Calculated properties

r2SCAN+rVV10 run on B2O3 (boric oxide) (space group No. 167), +2% (0001) biaxial strain finished: a-axis length = 4.447 Å, lattice constant c = 17.57 Å, mass per unit volume = 2.306 g cm⁻³, mean NN distance = 1.375 Å, shortest B–X distance (X in the first shell) = 1.375 Å, longest B bond length in the first coordination shell = 1.375 Å; vs experimental value: unstrained B2O3 (amorphous): density = 1.844 g/cm³ (291 to 298 K)
PBEsol run on Mg2CdFeO4 (space group No. 123) finished: a-axis length = 3.991 Å, lattice constant c = 5.838 Å, mass per unit volume = 5.014 g cm⁻³, mean NN distance = 2.114 Å, shortest Mg–X distance (X in the first shell) = 2.469 Å, longest Mg bond length in the first coordination shell = 2.476 Å
PBEsol run on ordered MoSe0.5S1.5, sheet, uniaxial Δa/a0 = +0.8%, with a the shortest lattice vector finished: a-axis length = 6.387 Å, b lattice parameter = 10.96 Å, mean NN distance = 2.409 Å, vertical distance between the top and bottom atoms = 3.432 Å, shortest Se–X distance (X in the first shell) = 2.516 Å, longest Se bond length in the first coordination shell = 2.520 Å
PBE run on ordered MnSe0.5Te0.5 (space group No. 187), +0.5% (11-20) biaxial strain finished: a-axis length = 3.931 Å, lattice constant c = 6.370 Å, mass per unit volume = 6.192 g cm⁻³, mean NN distance = 2.733 Å, shortest Te–X distance (X in the first shell) = 2.832 Å, longest Te bond length in the first coordination shell = 2.840 Å
PBEsol run on GeSi2N4 (space group Pm), +1% biaxial strain in the (100) plane finished: a-axis length = 7.739 Å, b lattice parameter = 3.007 Å, lattice constant c = 7.872 Å, mass per unit volume = 3.872 g cm⁻³, mean NN distance = 1.760 Å, shortest Si–X distance (X in the first shell) = 1.727 Å
PBEsol run on Ba2LaTaO6 (space group No. 12), -2% (001) biaxial strain finished: a-axis length = 10.27 Å, b lattice parameter = 5.939 Å, lattice constant c = 6.187 Å, mass per unit volume = 7.321 g cm⁻³, mean NN distance = 2.177 Å, shortest O–X distance (X in the first shell) = 1.995 Å
PBE run on Ga2AlSb3 (space group No. 44), +1% uniaxial strain parallel to [100] finished: a-axis length = 4.457 Å, b lattice parameter = 13.19 Å, lattice constant c = 6.173 Å, mass per unit volume = 4.866 g cm⁻³, mean NN distance = 2.691 Å, shortest Al–X distance (X in the first shell) = 2.699 Å
PBE run on VNbO4 (space group Cmmm), at 4 GPa finished: a-axis length = 6.586 Å, b lattice parameter = 6.680 Å, lattice constant c = 2.985 Å, mass per unit volume = 5.256 g cm⁻³, mean NN distance = 1.987 Å, mean bond length between the V site and its 6 nearest neighbours = 1.985 Å